Calculated properties

Formula, Space group, Functional, Result
MgPd₃B, Cc, r²SCAN, shortest Pd–B distance 2.08 Å; shortest Mg–Pd distance 2.63 Å
BrF₅, Cmc2₁, r2SCAN+rVV10, shortest Br–F distance 1.72 Å
KPtAgH₆, P312, HSE06, calculated VBM–CBM gap 3.01 eV
Y₃HfSb₅, P6₃/mcm, r2SCAN+rVV10, L* (CIELAB colour) 78; a* value -1; CIELAB b* 2; CIELAB chroma 3
Ba₂ZnIn₄Ge₃, P4̄m2, r²SCAN, shear modulus 16.7 GPa; Young's modulus E 44.7 GPa; Poisson ratio 0.34; mass density 6.32 g/cm3; bulk modulus (K) 46.3 GPa; universal anisotropic index 2.0
Hf₃Rh₂Pd, Cmmm, r²SCAN, V/N 17.5 Å³ per atom
NiPd₄Au₂, Cmmm, r²SCAN, principal component of the electric field gradient at the nickel site 3.05 ×10²¹ V/m²; EFG asymmetry (Ni) 0.05; modulus of the nickel nuclear quadrupole coupling e²Qq/h 12.0 MHz; position of the highest-frequency peak in the nickel NQR spectrum 5.99 MHz
TaCoAs, P6̄2m, r²SCAN, formation energy per atom -0.29 eV per atom